Relaxed structures from a DFT study of an O vacancy near the interface of SiO2 on the polar faces of Al0.25Ga0.75N

They can include metastable forms and reference structures, such as a clean host or a free molecule. Learned potentials proposed many of the starting structures, and made any amorphous part.

A periodic cell (Al40Ga118H12N150O145Si66, charge +2), relaxed in HSE06:
531
Lattice="11.0371 11.4701 0 -11.9201 11.4701 0 0.8757 -0.6175 24.9292" pbc="T T T"
N -2.997 7.183 0.505
N 2.287 8.837 0.453
N -3.433 18.629 0.464
N 1.841 20.288 0.473
N -6.874 11.048 0.6
N 4.609 11.054 0.584
N -2.091 4.15 0.683
N 3.278 5.71 0.719
N 0.145 6.44 0.701
N -6.064 7.924 0.698
N 5.407 7.924 0.684
N -2.531 15.62 0.689
N 5.789 16.356 0.747
N 2.843 17.173 0.728
N -0.287 17.902 0.72
N 1.017 3.384 0.85
N -0.738 9.558 0.846
N -3.714 10.308 0.846
N 7.774 10.307 0.83
N -5.696 16.357 0.758
N -1.18 21.026 0.844
N -1.123 1.12 0.927
N -10.055 11.873 0.878
N 1.422 11.879 0.876
N -1.566 12.606 0.94
N -4.715 13.367 0.879
N 6.769 13.365 0.865
N 0.58 14.857 0.857
N -7.807 14.158 0.97
N 3.68 14.159 0.961
Ga -3.462 5.402 1.248
Ga -1.198 7.708 1.233
Ga -7.397 9.284 1.226
Ga 4.079 9.294 1.211
Ga -3.905 16.872 1.246
Ga -1.638 19.173 1.222
Ga -0.341 4.692 1.331
Ga 1.903 7.027 1.259
Ga -4.275 8.505 1.317
Ga 7.209 8.499 1.283
Al 1.035 10.061 1.28
Ga 6.34 11.545 1.334
Ga -8.194 12.31 1.319
Ga 3.289 12.312 1.304
Ga -0.78 16.158 1.343
Ga 1.471 18.484 1.283
Al 0.593 21.527 1.293
Ga 2.765 3.969 1.427
Al 4.999 6.167 1.374
Al 9.47 10.845 1.434
Al -2.009 10.851 1.425
Ga -5.143 11.547 1.351
Ga -2.93 13.859 1.407
Ga 8.555 13.856 1.397
Ga 2.334 15.434 1.431
Al 4.567 17.633 1.379
Al 0.575 1.647 1.457
Al 0.136 13.12 1.462
Ga -6.031 14.632 1.507
Ga 5.456 14.633 1.499
N -3.463 5.446 3.236
N 1.95 7.01 3.247
N -1.225 7.717 3.21
N 7.141 8.481 3.233
N -7.393 9.222 3.224
N 4.086 9.225 3.21
N 1.08 9.981 3.199
N -3.906 16.919 3.235
N -1.662 19.188 3.202
N 0.641 21.45 3.208
N 0.606 1.642 3.32
N -0.33 4.688 3.278
N 4.983 6.216 3.275
N -4.342 8.481 3.258
N -2.058 10.792 3.3
N 9.424 10.791 3.305
N -5.17 11.557 3.301
N 6.314 11.556 3.286
N -8.215 12.322 3.291
N 3.266 12.323 3.281
N 0.167 13.114 3.325
N -2.972 13.876 3.349
N 8.513 13.874 3.341
N -0.769 16.16 3.285
N 4.546 17.684 3.279
N 1.514 18.479 3.263
N 2.784 3.995 3.36
N -6.034 14.674 3.417
N 5.45 14.673 3.41
N 2.349 15.467 3.363
Al 5.405 7.989 3.841
Ga -0.721 9.497 3.844
Ga 1.007 3.437 3.938
Ga -2.107 4.208 3.914
Al 3.236 5.747 3.897
Ga 0.143 6.477 3.86
Ga -2.988 7.216 3.881
Al -6.076 7.983 3.862
Al 2.363 8.754 3.864
Ga -3.843 10.271 3.899
Ga 7.636 10.271 3.892
Ga -6.928 11.016 3.911
Ga 4.555 11.019 3.897
Ga -9.992 11.797 3.873
Ga 1.492 11.795 3.862
Ga -1.62 12.592 3.905
Ga 9.86 12.595 3.914
Ga -7.823 14.125 3.939
Ga 3.664 14.123 3.935
Ga 0.572 14.909 3.936
Ga -2.548 15.68 3.908
Al -5.622 16.444 3.909
Al 5.861 16.442 3.913
Al 2.804 17.217 3.909
Ga -0.295 17.951 3.865
Ga -3.426 18.695 3.868
Al 1.922 20.225 3.882
Ga -1.159 20.968 3.853
Ga -4.735 13.341 3.96
Ga 6.75 13.34 3.955
N 3.201 5.753 5.803
N 0.16 6.448 5.836
N -2.988 7.242 5.832
N -6.09 8.024 5.773
N 5.394 8.031 5.752
N 2.378 8.735 5.793
N -0.738 9.509 5.797
N 7.594 10.31 5.849
N -10.007 11.813 5.822
N 1.473 11.809 5.817
N -1.633 12.586 5.842
N 9.851 12.589 5.849
N -5.62 16.443 5.81
N 5.859 16.441 5.81
N 2.769 17.228 5.813
N -0.275 17.925 5.843
N -3.418 18.724 5.819
N 1.937 20.21 5.812
N -1.17 20.986 5.805
N 0.971 3.447 5.872
N -2.062 4.216 5.863
N -3.89 10.308 5.854
N -6.911 11.007 5.877
N 4.573 11.009 5.866
N -4.759 13.312 5.901
N 6.725 13.31 5.893
N -7.832 14.12 5.883
N 3.65 14.12 5.877
N 0.534 14.922 5.868
N -2.498 15.689 5.854
Ga 2.755 3.954 6.448
Al -0.322 4.697 6.441
Al 1.895 6.982 6.4
Ga -1.209 7.73 6.424
Al -7.36 9.253 6.438
Al 4.117 9.255 6.415
Ga 1.026 10.023 6.413
Ga -2.087 10.785 6.405
Ga 9.397 10.79 6.413
Ga 0.143 13.101 6.424
Ga -2.965 13.876 6.422
Ga 8.513 13.872 6.441
Ga 2.322 15.43 6.442
Al -0.759 16.172 6.432
Al 1.465 18.454 6.416
Ga -1.641 19.211 6.43
Ga 0.59 21.505 6.438
Ga 0.587 1.628 6.452
Ga -3.426 5.462 6.503
Ga 4.978 6.257 6.457
Ga -4.33 8.506 6.476
Ga 7.154 8.511 6.464
Al -5.186 11.554 6.459
Al 6.297 11.558 6.459
Ga -8.245 12.312 6.467
Ga 3.242 12.314 6.451
Ga -6.056 14.657 6.472
Ga 5.432 14.657 6.475
Ga -3.855 16.945 6.47
Ga 4.549 17.716 6.49
N -0.325 4.671 8.331
N 1.892 6.967 8.31
N 4.147 9.228 8.33
N -2.099 10.781 8.343
N 9.391 10.784 8.349
N -2.973 13.871 8.348
N -0.766 16.146 8.322
N 1.467 18.436 8.332
N 0.616 1.591 8.399
N 2.788 3.91 8.394
N 5.019 6.262 8.446
N -1.248 7.748 8.37
N -4.375 8.486 8.443
N 7.116 8.484 8.432
N -7.327 9.231 8.353
N 1.018 10.081 8.392
N -5.198 11.579 8.356
N 6.282 11.576 8.357
N -8.273 12.36 8.427
N 3.207 12.356 8.42
N 0.164 13.066 8.369
N 8.502 13.862 8.363
N 5.394 14.699 8.434
N 2.349 15.392 8.384
N -3.896 16.934 8.419
N -1.671 19.234 8.38
N 0.593 21.57 8.421
N -3.476 5.443 8.458
N -6.085 14.703 8.458
N 4.596 17.715 8.485
Ga 0.081 6.464 8.927
Ga 2.36 8.76 8.879
Al 1.465 11.848 8.927
Ga -1.647 12.579 8.915
Ga 9.835 12.582 8.945
Al 3.655 14.153 8.932
Ga -0.347 17.937 8.918
Ga 1.923 20.238 8.898
Ga 0.999 3.4 9.024
Ga -2.096 4.171 9.007
Ga 3.237 5.689 8.99
Ga -0.787 9.52 8.97
Ga -3.873 10.285 8.977
Ga 7.619 10.289 8.974
Ga -6.948 11.037 9.02
Ga 4.537 11.021 8.993
Al -9.994 11.863 9.007
Ga -4.725 13.361 8.966
Ga 6.733 13.377 9.002
Al -7.841 14.133 8.953
Ga 0.568 14.873 8.995
Ga -2.538 15.652 8.982
Al -5.613 16.472 9.025
Ga 2.821 17.154 9.023
Ga -1.209 21.012 8.994
Ga -3.009 7.236 9.086
Al -6.08 8.005 9.133
Al 5.404 8.015 9.101
Al 5.851 16.419 9.129
Ga -3.43 18.717 9.079
N 2.313 8.725 10.844
N -1.666 12.603 10.822
N 9.828 12.597 10.85
N -7.831 14.157 10.835
N 3.616 14.169 10.792
N -2.08 4.115 10.924
N 0.119 6.498 10.858
N -3.85 10.316 10.903
N 7.64 10.295 10.893
N 1.466 11.85 10.868
N 6.777 13.372 10.944
N 0.525 14.794 10.944
N -2.534 15.599 10.902
N -0.302 17.955 10.853
N 1.878 20.188 10.867
N 0.976 3.324 10.976
N 3.156 5.731 10.97
N -2.993 7.251 11.031
N -0.775 9.561 10.962
N -6.968 11 10.983
N 4.48 10.982 11
N -9.975 11.874 10.963
N -4.69 13.388 10.954
N -5.607 16.473 10.971
N 2.745 17.197 11.017
N -3.397 18.711 11.038
N -1.19 21.05 10.983
N -6.152 8.068 11.111
N 5.343 8.068 11.071
N 5.842 16.397 11.089
Al 1.42 18.434 11.144
Al 1.837 6.976 11.165
Ga 1.016 10.05 11.236
Ga -6.059 14.656 11.235
Ga 3.266 12.402 11.291
Ga 0.609 21.537 11.311
Al 0.509 1.561 11.536
Ga -0.316 4.678 11.521
Ga -2.105 10.849 11.457
Ga 9.37 10.852 11.497
Ga -5.192 11.588 11.532
Ga 6.294 11.586 11.509
Al 0.071 13.027 11.458
Al 8.536 13.842 11.515
Al -2.917 13.859 11.513
Ga -0.756 16.143 11.47
Ga 2.727 3.901 11.647
Ga -8.167 12.398 11.575
Ga 5.367 14.552 11.603
Ga 2.283 15.358 11.646
Ga -3.794 16.894 11.644
Ga -3.357 5.414 11.661
Ga 4.932 6.234 11.668
Ga -1.204 7.734 11.712
Ga 7.197 8.547 11.658
Ga -4.302 8.555 11.667
Al -7.53 9.313 11.675
Al 3.951 9.26 11.702
Ga -1.603 19.224 11.687
Ga 4.523 17.696 11.795
O -0.167 12.413 13.066
O 4.791 13.631 13.119
O 0.198 1.013 13.161
H 2.822 3.766 13.171
H -0.987 7.904 13.225
O -8.445 9.566 13.214
O -7.357 12.797 13.232
O 8.802 13.612 13.21
O -2.545 13.671 13.199
H 2.295 15.267 13.174
O -0.74 16.522 13.24
H -1.309 19.383 13.188
O -0.157 5.123 13.265
O 3.125 9.173 13.27
O 6.421 11.325 13.271
O -4.928 11.572 13.32
O -2.836 5.346 13.386
O 7.535 8.897 13.439
O -4.04 9.023 13.434
O -3.452 16.639 13.435
O 4.889 5.968 13.457
O 9.062 11.051 13.634
O 4.573 17.652 13.631
O -2.365 11.085 13.659
Si -1.563 12.579 13.85
Si 9.804 12.577 13.906
Si 7.495 10.404 13.999
Si -3.949 10.511 14.003
Si -1.456 5.247 14.198
Si -2.029 16.608 14.16
Si -7.065 13.428 14.629
Si 4.849 13.823 14.721
O -5.825 14.527 14.742
Si -8.249 9.346 14.811
Si 4.325 6.072 14.94
Si 3.284 9.025 14.888
O 5.986 14.969 14.988
O -1.985 18.097 14.967
O -7.902 7.823 15.075
O -7.028 10.359 15.136
Si 3.87 17.859 15.061
O -1.442 3.986 15.215
O 3.154 4.969 15.23
O -1.359 6.538 15.209
O 3.673 7.506 15.246
O 4.482 10.034 15.195
O 3.346 14.229 15.201
O 2.663 16.771 15.24
O -1.186 12.99 15.356
O -8.407 13.846 15.368
O -1.835 15.564 15.374
O -0.954 1.446 15.462
O 1.027 3.234 15.568
O 7.054 10.534 15.557
O -4.406 10.602 15.579
O 5.248 12.525 15.589
O 0.749 14.857 15.633
O 1.978 9.344 15.822
Si 2.316 15.3 15.82
Si 2.559 3.605 15.856
O -9.468 9.658 15.854
Si -0.785 14.457 15.935
Si -0.514 2.938 15.981
O 5.553 5.872 16.018
Si 5.52 10.984 15.955
O -6.144 12.616 15.977
O -3.622 5.553 16.072
Si -5.897 10.912 16.098
Si -5.268 14.12 16.238
Si 6.765 15.525 16.283
Si -2.458 18.666 16.312
O -6.21 6.456 16.396
Si -2.444 6.667 16.381
O 9.054 8.696 16.452
O -2.764 8.268 16.596
O -0.464 9.624 16.732
O -3.773 13.855 16.728
O -0.753 21.561 16.815
O 7.76 14.423 16.924
Si 1.083 9.317 17.183
Si 0.735 21.021 17.24
O -5.928 15.105 17.314
O 2.698 3.671 17.439
O 2.558 15.359 17.395
O 5.638 15.707 17.438
Si 5.746 5.252 17.489
Si -1.903 9.355 17.451
Si 9.713 9.837 17.459
O 5.248 10.694 17.505
O -1.217 14.352 17.498
O -2.458 17.726 17.547
O -0.801 3.054 17.582
O -6.256 10.485 17.576
Si -5.754 5.765 17.813
O -1.885 6.247 17.839
O -2.806 10.681 17.784
O 8.725 11.048 17.785
O 0.638 19.503 17.895
O 1.151 7.89 17.997
Si -2.736 14.175 18.01
Si -2.305 3.028 18.225
O 1.592 10.497 18.201
O -4.908 17.399 18.251
O 4.45 5.461 18.39
O -9.734 10.555 18.379
O -4.449 6.35 18.628
Si 3.158 4.532 18.702
O -3.175 15.528 18.781
Si 2.754 16.152 18.765
Si -3.404 17.11 18.754
O 4.009 17.184 18.796
O -1.49 8.866 18.942
O -1.949 20.551 18.853
Si -2.924 5.871 19.028
O -2.847 12.971 19.045
O 1.456 17.108 18.963
O 1.981 5.538 19.095
Si -6.364 10.954 19.134
Si 5.114 11.097 19.053
O -2.755 4.267 19.167
Si -3.301 11.427 19.159
Si 8.162 11.683 19.211
O -7.302 12.279 19.221
O 4.192 12.427 19.178
O 8.587 13.22 19.183
Si 0.966 18.612 19.266
Si 1.509 7.058 19.361
O -4.87 11.426 19.437
O 6.61 11.509 19.467
O 3.618 3.405 19.743
Si 1.373 11.111 19.698
O 3.007 14.952 19.804
O -6.866 9.633 19.926
O 4.582 9.776 19.854
Si -10.037 11.128 19.88
O 1.757 12.67 19.868
O 2.21 1.23 20.012
O 2.741 7.844 20.045
O 2.118 19.414 20.044
O -0.165 10.892 20.107
Si -8.204 13.318 20.119
Si 3.215 13.374 20.079
O -2.957 17.867 20.09
O -0.355 18.362 20.192
Si -1.333 9.805 20.261
Si 10.089 9.87 20.28
O 11.409 10.779 20.289
O -2.445 6.588 20.384
O 0.246 6.82 20.369
O -2.661 10.693 20.44
O 8.87 10.891 20.428
Si -8.118 9.114 20.821
Si 3.375 9.154 20.751
O 2.249 10.311 20.791
O -9.09 10.397 20.952
Si -1.751 18.53 20.984
Si -1.126 7.127 21.155
O -1.902 20.11 21.288
O -1.132 8.724 21.416
O 3.885 13.402 21.542
O -7.502 13.408 21.553
O -6.13 11.217 22.129
O 5.327 11.233 22.11
O -7.812 8.593 22.319
O 3.678 8.71 22.29
O -1.909 17.859 22.465
Si 4.788 12.645 22.623
O -1.293 6.46 22.653
Si -6.652 12.63 22.655
O 5.353 4.193 23.234
O 1.59 7.3 23.237
O -5.308 8.621 23.171
O 6.174 8.629 23.162
O 4.92 15.658 23.231
O 0.017 4.245 23.293
O 2.755 4.692 23.341
O -0.459 15.774 23.293
O 2.326 16.169 23.344
O 1.096 18.773 23.271
O -1.282 1.904 23.386
O -2.695 4.093 23.378
O 7.377 6.247 23.389
O -4.053 6.257 23.412
O -5.467 13.406 23.435
O -1.718 13.402 23.374
O 5.989 13.407 23.401
O -3.148 15.584 23.4
O 1.544 0.851 23.505
O 4.667 6.61 23.541
O -2.72 8.338 23.536
Ga 6.008 10.366 23.527
O 1.096 12.35 23.517
O 8.767 8.305 23.553
Si 2.703 8.387 23.565
Ga -5.461 10.349 23.556
O 10.328 10.338 23.593
O -3.727 10.905 23.592
O 7.755 10.884 23.568
O 4.258 18.064 23.565
Si -2.981 18.184 23.649
Si 2.246 19.824 23.606
Ga 1.19 5.563 23.675
Si -2.502 6.756 23.698
O -9.465 9.845 23.694
O 1.986 9.86 23.686
O -1.151 10.364 23.658
Ga 6.584 15.184 23.728
Ga 0.768 17.024 23.703
Si -1.27 3.449 23.794
Si 4.199 5.073 23.847
Si 6.137 7.23 23.84
O -7.798 12.121 23.757
O 3.67 12.125 23.754
Si -1.718 14.94 23.805
Ga -4.908 15.195 23.75
Ga -0.205 0.578 23.878
Si -5.312 7.222 23.851
Ga -0.65 12.077 23.89
Si 3.775 16.536 23.856
Si 8.862 9.835 23.99
Si -2.621 9.854 24.01
Si -9.206 11.4 24.049
Si 2.26 11.411 24.047
H 1.921 2.75 24.755
H 0.087 9.04 24.756
H -3.887 12.724 24.784
H 7.603 12.725 24.77
H 1.486 14.213 24.763
H -0.355 20.513 24.755
H -6.834 13.584 24.889
H 4.654 13.587 24.879
